Computed values

PBEsol predicts that SrMgCdP2 (space group Cm) has a ΔEf of -0.81 eV/atom.
r2SCAN gives BeGeN2 (space group No. 33) a ΔEf of -0.76 eV/atom.